DFT results

We ran HSE06+D3 on a two-dimensional (2D) nanosheet of BiSb3Se4Te2 (Cm) (number of layers: 2) (remark: doubtful) and found that its electron affinity is 4.55 eV.

We ran r2SCAN+rVV10 on a Ge atom occupying a B lattice site (Ge_{B}) in B2Ga2O7Sr (R32) (1 of 8 replaced) (remark: doubtful: it includes the strain energy of another functional's geometry) and found that its substitution energy is 3.75 eV.

When an In atom occupying a Zn lattice site (In_{Zn}) (site 2 of 2) in Pd5Zn4Zr (P4/mmm) (1 of 16 replaced) is calculated with DFT-PBEsol, the D(E) averaged from about 0.4 eV below to about 0.4 eV above EF is 0.446 states/eV per atom.

When BiO6Sb2Y6 (Fmmm) is calculated with MACE-MPA-0 (machine-learned potential), the bulk modulus K is 82 GPa.

We ran DFT-HSE06 on an Ir atom occupying a Co lattice site (Ir_{Co}) in C4CoLiO4 (P-43m) (1 of 4 replaced) and found that its a-axis lattice constant is 5.622 Å, its average bond length at the dopant site (4 nearest neighbors) is 1.886 Å and its volume change per atom is 2.477 %.

When an ordered Cd0.8Hg0.2Se(11-20) slab (R3m) (8.6 Å thin film) is calculated with DFT-PBEsol, the IP is 5.61 eV.

When Fe2Nb3V3 (Fmmm) is calculated with DFT-PBEsol, the mass per unit volume is 8.158 g/cm3, the average nearest-neighbor distance ⟨dNN⟩ is 2.598 Å, the a-axis lattice constant is 6.073 Å, the cell length b is 8.433 Å, the lattice parameter c is 8.636 Å and the average distance between Nb and its 8 nearest neighbours is 2.619 Å.

We ran DFT-r2SCAN on a neutral Ca vacancy defect (Vac_{Ca}) (site 1 of 2) in Ca3CrN3 (Cmcm) (28-atom host supercell) and found that its D(E) averaged from about 0.4 eV below to about 0.4 eV above EF is 0.186 states/eV per atom, its spin polarisation of the electronic states near the Fermi level is 48.02 % and its total spin moment ms of the cell is 2 μ_B.